Formula, System, Functional, Remark, "Relaxation energy (charge -1, from the geometry of charge -2) [eV]", "Huang Rhys factor (charge -1, from the geometry of charge -2)", "Effective phonon energy (charge -1, along the -1/-2 configuration coordinate) [meV]", "Relaxation energy (charge -2, from the geometry of charge -1) [eV]", "Huang Rhys factor (charge -2, from the geometry of charge -1)", "Effective phonon energy (charge -2, along the -1/-2 configuration coordinate) [meV]"
m-hafnia, "substitutional Zr impurity at the Hf site neighboring an O vacancy, 4-fold Hf-coordinated O site, mean distance 2.20 Å, total magnetic moment 1 μB for q = -1 and 0 μB for q = -2", DFT-HSE06, the spin is unsure; such values missed their lab check, 0.69, 17, 30, 0.59, 14, 29